- orthorhombic barium copper chromium telluride (BaCuCrTe3) (Cmcm): r2SCAN+rVV10 formation enthalpy -0.9 eV per atom
- monoclinic Br2 Ce1 Se2 (C2/m): r2SCAN+rVV10 formation enthalpy -1.5 eV per atom